α-cristobalite SiO2(101) with 4.9 single silanols per nm², band of the O-H stretch of OH bonded to Si (the lower in wavenumber of 2 such; one mode per cell) at the reacting site before the step O-SiH2I* + H2O → O-SiH2(OH)* + HI (earlier: SiH2I2 binds at O-H and loses I as HI), 1.6 nm² cell by DFT-PBEsol (remark: not checked against measurements; rough, from few k-points) -> infrared intensity (per cell, summed over both in-plane directions) 670 km/mol
Si(100)-(2×1), with one H on each dimer atom, band of the antisymmetric C-H stretch of CH3 bonded to Si (6 modes per cell) at the reacting site after the step Si-H* + SiMe3(NMe2) → Si-SiMe3* + HNMe2, 1.2 nm² cell by DFT-PBEsol (remark: not checked against measurements; the product may have lower forms; rough, from few k-points) -> infrared intensity (per cell, summed over both in-plane directions) 13 km/mol
β-Si3N4(0001) with 6.0 NH2 and 6.0 NH per nm², band of the N-H stretch of weakly hydrogen-bonded NH bonded to two Si (3 modes per cell) at the reacting site before the step N-H* + Hf(OMe)4 → N-Hf(OMe)3* + MeOH, 1.5 nm² cell by rev-vdW-DF2 (remark: not checked against measurements) -> infrared intensity (per cell, field normal to the surface) 37 km/mol